DFT results

Compound  Symmetry  Case  Method  Remark  Result
cleavage of the Al–P bond by aqueous OH⁻ in the Al(OH)2(H2O)-PH2 cluster model of AlP  -  reactants plus 3 explicit H2O, etchant conc. 1 M, hydrolysis route  ωB97M-V/SMD//B3LYP-D4  this method missed its lab check; includes the metal's uptake of water; the metal may hold too few waters  G(reactant complex) − G(separated reactants) at 25 °C -66.1 kJ mol⁻¹; free energy of TS1 with respect to the isolated reactants, Al-P rupture, 25 °C -35.4 kJ mol⁻¹; G(INT) − G(separated reactants), bond broken, no new non-aqua group on the metal, 25 °C -57.1 kJ mol⁻¹; Gibbs free energy of the product complex relative to the separated reactants at 25 °C -141.6 kJ mol⁻¹
HfAl3  I4/mmm  free-standing 3.05 nm thick (112) film, D0₂₂ (tI8) phase, 13-atomic-layer film, temperature 300 K, current flowing along [1-10]  PBEsol on rescaled r2SCAN geometries  not checked against measurements  width-normalised ballistic conductance for a chemical potential shift of -0.2 eV 12.5 G₀/nm; width-normalised ballistic conductance for a chemical potential shift of -0.1 eV 11.9 G₀/nm; width-normalised ballistic conductance for a chemical potential shift of +0.1 eV 11.7 G₀/nm; width-normalised ballistic conductance for a chemical potential shift of +0.2 eV 10.6 G₀/nm
Nb diffusion along the Σ5 (210)[001] symmetric tilt grain boundary in fcc Ir  -  -  r2SCAN  this method missed its lab check; may depend on the cell's width  migration energy of the Nb–vacancy pair on Ir sites along [1-20] 2.03 eV
clean W(110)  -  one impact of a neutral 75 eV Ar atom, impact along the surface normal, target point offset 0.1 Å from the highest W, initial lateral distances 0.10 Å to top W and 1.48 Å to subsurface W (2.1 Å deep), substrate temperature 0 K, depths referenced to the highest host atom, positive inward  r2SCAN molecular dynamics  one trajectory, not a mean  Ek(slab) after 673.2 fs 7.94 eV
adsorbate-free β-Ga2O3(010)  -  Cl atom (bonded to Ga of the surface) of reacted SiH2Cl2 (split into SiH2 (on O) and 2 × Cl (on Ga)), areal coverage of 0.73 per square nanometer  r2SCAN ΔSCF on r2SCAN+rVV10 geometries  not checked against measurements; the surface is metastable, as it has a lower form; other products may be lower  Cl 2p3/2 BE shift (reference: Cl attached to Si in SiH2Cl2 vapor) -1.99 eV; initial-state term of ΔEB(Cl 2p3/2) relative to Cl attached to Si in SiH2Cl2 gas -0.53 eV; final-state component ΔE_final of the Cl 2p3/2 shift from Cl bonded to Si in SiH2Cl2 gas -1.46 eV
molybdenum phosphide  P-6m2  Mg(Mo) center  RPBE on r2SCAN geometries  not checked against measurements  defect formation energy of dissolved Mg, chemical potentials fixed by bulk Mg and bulk Mo 1.56 eV
bare Mo(110)  -  band of the antisymmetric Mo-O stretch of O bonded to three Mo (the lower in wavenumber of 2 such; one mode per cell) at the reacting site after the step OH* → O* + H* (earlier: OH is adsorbed alone), 1.1 nm² cell  rev-vdW-DF2  such values missed their lab check in r2SCAN+rVV10; the product may have lower forms  band position (harmonic approximation) 350 1/cm
amorphous In-Ga-Zn oxide (In:Ga:Zn = 3:2:1)  -  In atom (bonded to 6 O; 3.16 Å from the defect) at an O vacancy (charge 0; the missing O was bonded to 1 Ga and 3 Zn; nearest metals Zn at 1.6 Å, Ga at 1.7 Å, Zn at 2.3 Å, Zn at 2.5 Å and In at 3.2 Å)  r2SCAN  such values missed their lab check, which had only other elements; a learned potential made the glass  quadrupole coupling constant C_Q of ¹¹⁵In 196 MHz; EFG asymmetry parameter η 0.87